Calculations on orthorhombic ordered In₀.₅Ga₀.₅BN₂ (Amm2) (under uniaxial strain of +3.6% in the [010] direction) with r2SCAN+D3(BJ)-ATM yield a minimum optical phonon frequency ω_min at the Γ point (imaginary modes negative) of -259.4 cm-1, an ε∞ (isotropic average) of 5.927 and a static refractive index n(0) averaged over directions of 2.434.
Calculations on Zn2Hg2SSe3 (P3m1) with MACE-MPA-0 (machine-learned potential) (remark: without LO-TO splitting) yield a maximum zone-center phonon frequency (no LO-TO splitting) of 284 cm-1.
With DFT-r2SCAN, we obtain for trigonal LiCdBiF₆ (P3) a hole eff. mass (directional harmonic avg.) of 1.675 m₀.
With HISS, we obtain for ZrTiN (Cmmm) a near-Fermi-level density of states (DOS, window half-width ≈ 0.4 eV) of 0.366 states/eV per atom, a highest Γ-point phonon frequency of the simulation cell of 600.9 cm-1 and a mixing energy relative to Zr₂N and Ti₂N in the Pnnm structure of 47.43 meV/atom.